DFT results

compound; symmetry; method; result
Ru2Si; Pnma; r²SCAN; "plasma energy (a) 2.9 eV; plasma energy (b) 4.5 eV; plasma energy (c) 3.4 eV"
tetragonal ordered Hf0.5Ti0.5N; I4_1/amd; PBEsol with spin–orbit coupling; "plasma energy (a) 7.9 eV; plasma energy (c) 6.5 eV"
CaPtIn2; Cmcm; PBEsol with spin–orbit coupling; "plasma energy 4.5 eV; root mean square Fermi speed 0.64 ×10⁶ m/s; coupling weighted logarithmic mean phonon energy 11 meV; coupling weighted root mean square phonon energy 14 meV; lambda times mean square phonon energy 54 meV²; phonon energy below which half of lambda lies 12 meV"
tetragonal Sr3Fe2O7; I4/mmm; GGA-PBEsol; "plasma energy (carriers by spin, each) 2.3 eV; states at Fermi level (carriers by spin, each) 0.14 per eV per atom; electron phonon coupling lambda (carriers by spin, each) 0.32; transport electron phonon coupling (carriers by spin, each) 0.61"